Calculated properties

Task: estimate the r2SCAN+rVV10 result for P21/c HfO₂ with 3.12% of the cations replaced by Cd, charge-balanced by O vacancies at 1.56% site concentration (fully relaxed, single Hf₃₁CdO₆₃ SQS).
Answer: Z*(Cd), mean 2.44 e, Z*(Hf), mean 5.12 e and Z*(O), mean -2.56 e